Calculated properties

r2SCAN meta-GGA gives inverse trirutile Cr2WO6 in P4_2/mnm a density ρ of 6.85 g/cm3, an E_compound − E_competing phases of -14 meV per atom and a crystal binding energy relative to isolated atoms of 5.95 eV/atom. In the lab, it shows a density of 6680 kg/m³.
r2SCAN+rVV10 predicts that monoclinic SrSn3S4 in Pm has a density ρ of 4.77 g/cm3, an E_compound − E_competing phases of 32 meV per atom and a crystal binding energy relative to isolated atoms of 4.07 eV/atom.
r2SCAN meta-GGA predicts that monoclinic Li4MnSn2Se7 in Cc has a density ρ of 4.04 g/cm3, an E_compound − E_competing phases of -8 meV per atom and a crystal binding energy relative to isolated atoms of 3.38 eV/atom. In the lab, it shows a density of 4.132 g/cm³ (monoclinic, 100 K, X-ray density).
r2SCAN+U predicts that tetragonal LiHgVO4 in P-42_1m has a density ρ of 5.54 g/cm3 and an E_compound − E_competing phases of 2 meV per atom.
r2SCAN meta-GGA gives ZrNbBe2 in Amm2 a density ρ of 5.68 g/cm3, an E_compound − E_competing phases of 113 meV per atom, a crystal binding energy relative to isolated atoms of 4.99 eV/atom and a DOS at E_F of 0.84 per eV per atom.
HSEsol predicts that orthorhombic GeTe3 in Pmm2 has a density ρ of 6.51 g/cm3 and an E_compound − E_competing phases of 106 meV per atom.
r2SCAN+rVV10 gives orthorhombic ordered Sr0.5Ca0.5TiO3 in Cmcm a density ρ of 4.62 g/cm3, an E_compound − E_competing phases of 15 meV per atom and a crystal binding energy relative to isolated atoms of 6.61 eV/atom.
r2SCAN meta-GGA predicts that Nd3Ag4Sn4 in Immm has a density ρ of 8.31 g/cm3, an E_compound − E_competing phases of -35 meV per atom and a DOS at E_F of 0.20 per eV per atom.
r2SCAN+rVV10 predicts that ZnInAlS4 in I-4 has a density ρ of 3.57 g/cm3, an E_compound − E_competing phases of 22 meV per atom and a crystal binding energy relative to isolated atoms of 3.92 eV/atom.
r2SCAN+U gives melilite-type Sr2MnSi2O7 a density ρ of 3.87 g/cm3 and an E_compound − E_competing phases of -16 meV per atom.
r2SCAN meta-GGA predicts that zinc aluminate spinel has a density ρ of 4.62 g/cm3, an E_compound − E_competing phases of -66 meV per atom and a crystal binding energy relative to isolated atoms of 5.75 eV/atom. Experiment gives it a density of 4.62 g/cm³ (gahnite, 298 K).
r2SCAN meta-GGA predicts that KSr6 in R-3 has a density ρ of 2.30 g/cm3, a crystal binding energy relative to isolated atoms of 1.62 eV/atom and a DOS at E_F of 0.68 per eV per atom.
r2SCAN meta-GGA predicts that monoclinic Fe6BP in C2 has a density ρ of 7.33 g/cm3, an E_compound − E_competing phases of 21 meV per atom, a crystal binding energy relative to isolated atoms of 4.90 eV/atom and a DOS at E_F of 0.53 per eV per atom.
r2SCAN meta-GGA predicts that LiCa2Nb3O10 in P21/c has a density ρ of 4.30 g/cm3, an E_compound − E_competing phases of 32 meV per atom and a crystal binding energy relative to isolated atoms of 6.39 eV/atom.
r2SCAN meta-GGA predicts that Sr-gehlenite (Sr2Al2SiO7) in Cmm2 has a density ρ of 3.78 g/cm3, an E_compound − E_competing phases of 22 meV per atom and a crystal binding energy relative to isolated atoms of 6.25 eV/atom.
r2SCAN+rVV10 predicts that SiSe in Pnma has a density ρ of 3.63 g/cm3, an E_compound − E_competing phases of 48 meV per atom and a crystal binding energy relative to isolated atoms of 4.09 eV/atom.
r2SCAN+U predicts that cupric molybdate-III has a density ρ of 5.54 g/cm3 and an E_compound − E_competing phases of -12 meV per atom.
r2SCAN+rVV10 predicts that ZnInAsTe in I212121 has a density ρ of 5.65 g/cm3, an E_compound − E_competing phases of 37 meV per atom and a crystal binding energy relative to isolated atoms of 2.88 eV/atom.
r2SCAN meta-GGA predicts that tetragonal ScTa4C4 in I4/m has a density ρ of 12.03 g/cm3, an E_compound − E_competing phases of 1 meV per atom, a crystal binding energy relative to isolated atoms of 8.12 eV/atom and a DOS at E_F of 0.18 per eV per atom.
r2SCAN meta-GGA gives tetragonal LiAg2In4 in P4/mmm a density ρ of 7.50 g/cm3, an E_compound − E_competing phases of 11 meV per atom, a crystal binding energy relative to isolated atoms of 2.56 eV/atom and a DOS at E_F of 0.30 per eV per atom.
r2SCAN meta-GGA gives orthorhombic Ti3Ru in Immm a density ρ of 6.48 g/cm3, an E_compound − E_competing phases of 4 meV per atom, a crystal binding energy relative to isolated atoms of 5.52 eV/atom and a DOS at E_F of 1.02 per eV per atom.
r2SCAN+rVV10 predicts that monoclinic NaSi (sodium monosilicide) in C2/c has a density ρ of 1.82 g/cm3, an E_compound − E_competing phases of -62 meV per atom and a crystal binding energy relative to isolated atoms of 3.04 eV/atom.
r2SCAN meta-GGA gives filled skutterudite CaOs4Sb12 in Im-3 a density ρ of 9.11 g/cm3, an E_compound − E_competing phases of 5 meV per atom, a crystal binding energy relative to isolated atoms of 3.97 eV/atom and a DOS at E_F of 0.98 per eV per atom.
r2SCAN+rVV10 gives orthorhombic Nd3Cu4Sn4 in Immm a density ρ of 8.14 g/cm3, an E_compound − E_competing phases of -23 meV per atom and a DOS at E_F of 0.20 per eV per atom.
r2SCAN meta-GGA predicts that tetragonal Na2LiUO4 in I4/mmm has a density ρ of 5.69 g/cm3, an E_compound − E_competing phases of 23 meV per atom and a crystal binding energy relative to isolated atoms of 5.25 eV/atom.
r2SCAN meta-GGA gives α-lithium aluminium oxide in R-3m a density ρ of 3.42 g/cm3, an E_compound − E_competing phases of -82 meV per atom and a crystal binding energy relative to isolated atoms of 5.68 eV/atom. Measurements on it find a density of 3.4 g/cm³ (α, theoretical density).
r2SCAN meta-GGA predicts that monoclinic SmTi4N6 in C2/m has a density ρ of 5.61 g/cm3, an E_compound − E_competing phases of 248 meV per atom and a DOS at E_F of 0.22 per eV per atom.
r2SCAN meta-GGA gives trigonal Bi2CoO6 in P321 a density ρ of 8.55 g/cm3, an E_compound − E_competing phases of 24 meV per atom, a crystal binding energy relative to isolated atoms of 4.01 eV/atom and a DOS at E_F of 0.40 per eV per atom.
HSE06 hybrid DFT gives thortveitite-type erbium pyrosilicate a density ρ of 5.95 g/cm3 and an E_compound − E_competing phases of -22 meV per atom. In experiments on it, the density is 5.81 g/cm³ (type C (monoclinic), powder, X-ray density).
r2SCAN+rVV10 predicts that tetragonal TlIBr in I4/mmm has a density ρ of 5.96 g/cm3 and a crystal binding energy relative to isolated atoms of 2.39 eV/atom.
r2SCAN+rVV10 predicts that CuAsSe in Pnma has a density ρ of 5.70 g/cm3, an E_compound − E_competing phases of -29 meV per atom, a crystal binding energy relative to isolated atoms of 3.46 eV/atom and a DOS at E_F of 0.09 per eV per atom. In experiments on CuAsSe (Pbcn), the density is 5.5 g/cm³ (single crystal, measured density).
r2SCAN meta-GGA predicts that monoclinic ErThCo in P2_1/m has a density ρ of 10.19 g/cm3 and a DOS at E_F of 0.61 per eV per atom.